{"compound": "an O vacancy near the interface of SiO2 on 4H-SiC(1-100)", "system": "4.4 Å into the amorphous SiO2 from interface 1, at a site bonded to 2 Si", "method": "HSE", "remark": "one site in one model; a metastable level; this method missed its lab check", "(+2/+1) charge transition level above the VBM of 4H-SiC [eV]": 1.19, "depth of the +2/+1 charge transition level below the conduction band edge of 4H-SiC [eV]": 1.94, "thermodynamic transition level ε(+2/+1) relative to the valence band maximum of amorphous SiO₂ [eV]": 3.46, "separation between the amorphous SiO₂ conduction-band edge and the +2/+1 trap level, E_C − E_t [eV]": 4.01, "(+1/0) charge transition level above the VBM of 4H-SiC [eV]": 0.03, "depth of the +1/0 charge transition level below the conduction band edge of 4H-SiC [eV]": 3.10}
{"compound": "interstitial O near the interface of Al2O3 on 4H-SiC(0001)", "system": "0.4 Å into the amorphous Al2O3 from interface 2, the C face, (000-1), of 4H-SiC against Al2O3, bonded to 1 C + 2 Si at charge +2, bonded to 1 Al + 1 C at charge -2", "method": "TASK", "remark": "one site in one model; a metastable level in HSE06; includes a wider rearrangement of the stack; involves a charge that breaks a bond of the interface's own; not converged with the cell's size; the same calculation in HSE06 missed its lab check", "(0/-1) charge transition level above the VBM of 4H-SiC [eV]": 0.70, "(-1/-2) charge transition level above the VBM of 4H-SiC [eV]": 0.37}